{"formula": "bilayer of α-In2Se3-type Ga2Se3 (fourfold side down) sliding from AbBcA BaAcB to AbBcA CbBaC stacking", "case": "bottom-up stacking notation, uppercase anions", "xc": "DFT (LDA)", "remark": "not checked against measurements; rough, as the gap is nearly or fully closed; a change to the β form may be easier than sliding", "sliding barrier (out of AbBcA BaAcB stacking) [meV per unit cell]": 17.44, "sliding barrier per area (out of AbBcA BaAcB stacking) [meV/Å²]": 1.443, "sliding barrier (out of AbBcA CbBaC stacking) [meV per unit cell]": 16.10}